DFT results

r²SCAN predicts that Ti4CN (Imma) (remark: the magnetic order is undecided) has a maximum local magnetic moment of 0.07 μB, a magnetisation μ0M of 0.07 T, a magnitude of the spin polarization at the Fermi level of 24 % and an energy of the lowest non-ferromagnetic order relative to the ferromagnetic state of 2 meV per magnetic atom.
r²SCAN gives MgMnSe2 (R-3m, #166) a maximum local magnetic moment of 4.45 μB, a magnetisation μ0M of 0.00 T and an energy of the lowest non-ferromagnetic order relative to the ferromagnetic state of -21 meV per magnetic atom.
r²SCAN predicts that Yb2Cr2C3 (C2/m, #12) (remark: the magnetic order is undecided) has a maximum local magnetic moment of 0.70 μB, a magnetisation μ0M of 0.00 T, a magnitude of the spin polarization at the Fermi level of 0.00 % and an energy of the lowest non-ferromagnetic order relative to the ferromagnetic state of -2 meV per magnetic atom.
r2SCAN+U+rVV10 gives MnFeCl4 (R-3m, #166) (remark: the magnetic order is undecided) a maximum local magnetic moment of 4.49 μB, a magnetisation μ0M of 0.09 T and an energy of the lowest non-ferromagnetic order relative to the ferromagnetic state of -1 meV per magnetic atom.
r²SCAN gives Ag3ZnF6 (P21/c, #14) (remark: the magnetic order is undecided) a maximum local magnetic moment of 0.51 μB and a magnetisation μ0M of 0.09 T.
r2SCAN+U predicts that K5NaNi5(P2O7)4 (P1, #1) (remark: the magnetic order is undecided) has a maximum local magnetic moment of 1.73 μB, a magnetisation μ0M of 0.04 T and an energy of the lowest non-ferromagnetic order relative to the ferromagnetic state of -1 meV per magnetic atom.
r2SCAN+rVV10 predicts that MnAl3 (I4/mmm, #139) has a maximum local magnetic moment of 2.85 μB, a magnetisation μ0M of 0.00 T, a magnitude of the spin polarization at the Fermi level of 0.00 % and an energy of the lowest non-ferromagnetic order relative to the ferromagnetic state of -35 meV per magnetic atom.
r2SCAN+U predicts that NiGaMo2O8 (P1) has a maximum local magnetic moment of 1.67 μB, a magnetisation μ0M of 0.00 T and an energy of the lowest non-ferromagnetic order relative to the ferromagnetic state of -27 meV per magnetic atom.
r²SCAN predicts that Cr2Mn3Ga (P-3m1) has a maximum local magnetic moment of 3.71 μB, a magnetisation μ0M of 0.63 T and a magnitude of the spin polarization at the Fermi level of 20 %.
HSE predicts that SrW2O6 (Pnma, #62) has a maximum local magnetic moment of 0.23 μB and a magnetisation μ0M of 0.10 T.
r²SCAN gives Ca2FeO3Br (P4/nmm, #129) a maximum local magnetic moment of 3.60 μB, a magnetisation μ0M of 0.00 T and an energy of the lowest non-ferromagnetic order relative to the ferromagnetic state of -276 meV per magnetic atom.
r²SCAN predicts that Li3Ir (Pnma, #62) (remark: the magnetic order is undecided) has a maximum local magnetic moment of 0.14 μB, a magnetisation μ0M of 0.02 T, a magnitude of the spin polarization at the Fermi level of 53 % and an energy of the lowest non-ferromagnetic order relative to the ferromagnetic state of 0.0 meV per magnetic atom.